DFT results

formula, symmetry, functional, bulk modulus [GPa], experiment
CsLiSnBr5Cl, P1, DFT-PBEsol, 12, -
ZrAgGa, F-43m, PET-OMat-S (machine-learned potential), 99, -
AlB4P4Sb, Imm2, DFT-PBEsol, 130, -
Ti2NiAl3, P3m1, DFT-PBEsol, 112, -
Zr3AuZn2, P4mm, DFT-PBEsol, 122, -
MgScCuAg3, R3m, hybrid DFT (HSE06), 84, -
NiCuAl2, P-6m2, MACE-MPA-0 (machine-learned potential), 120, -
Co2MnIn, Fm-3m, DFT-PBEsol, 181, -
ScTiAu4Al2, P4/mmm, hybrid DFT (HSE06), 140, -
K4HgSb2, R-3m, PET-OMAD-S+D3(BJ) (machine-learned potential), 15, -
Ta3Mo5, Amm2, DFT-PBEsol, 254, -
zirconium germanate, Cmmm, DFT-PBEsol, 218, ZrGeO4 (I41/a): bulk modulus = 238 GPa